Simulation summary

MoV3W4Zr2 [Cmm2], +3% uniaxial strain along [010], other dimensions held / MACE-MPA-0 (machine-learned potential) / strain energy E_s: 15.54 meV atom⁻¹ / uniaxial stress (tension positive): 9.755 GPa
Ba2LaO6Ta [R-3], +1% biaxial strain in the (0001) plane / PET-OMat-S (machine-learned potential) / strain energy E_s: 2.177 meV atom⁻¹ / ⟨σ_∥⟩ (tension positive): 2.098 GPa
indium germanate [Fd-3m], +3.6% biaxial strain in the (001) plane / PBEsol / strain energy E_s: 33.09 meV atom⁻¹ / ⟨σ_∥⟩ (tension positive): 13.54 GPa
AlAs3In2 [I-4m2], -1% uniaxial strain along [110] / PBEsol / strain energy E_s: 0.452 meV atom⁻¹ / uniaxial stress (tension positive): -0.536 GPa
Mg3S2Se5Zn4 [R3m], +1.12% shear strain between [1-100] and [0001] / PET-OMAD-S (machine-learned potential) / strain energy E_s: 0.161 meV atom⁻¹ / tangential stress: 0.195 GPa
MgHg3ZnTe5 [Imm2], +1.5% biaxial strain in the (100) plane, other dimensions held / PBEsol / strain energy E_s: 4.091 meV atom⁻¹ / ⟨σ_∥⟩ (tension positive): 1.313 GPa
GaIn2N3 [Pm], +2.4% uniaxial strain along [010] / PET-OMat-S (machine-learned potential) / strain energy E_s: 4.521 meV atom⁻¹ / uniaxial stress (tension positive): 4.079 GPa
AgCuAl2 [R3m], -2% biaxial strain in the (11-20) plane / PET-MAD-S 1.6 (machine-learned potential) / strain energy E_s: 6.182 meV atom⁻¹ / ⟨σ_∥⟩ (tension positive): -3.213 GPa
Ni2MnGa [Fm-3m], -1% biaxial strain in the (001) plane / PET-OMat-S (machine-learned potential) / strain energy E_s: -0.529 meV atom⁻¹ / ⟨σ_∥⟩ (tension positive): 0.669 GPa
HfS2Se2Sn [Pm], +1% uniaxial strain along [001] / PBE+D3(BJ) / strain energy E_s: 0.661 meV atom⁻¹ / uniaxial stress (tension positive): 0.915 GPa
Sr4CuCoN4 [C2/m], -0.5% biaxial strain in the (001) plane / RPBE / strain energy E_s: 0.379 meV atom⁻¹ / ⟨σ_∥⟩ (tension positive): -0.643 GPa
PdPtSi [F-43m], -1.5% biaxial strain in the (001) plane / PBEsol (remark: doubtful) / strain energy E_s: -0.040 meV atom⁻¹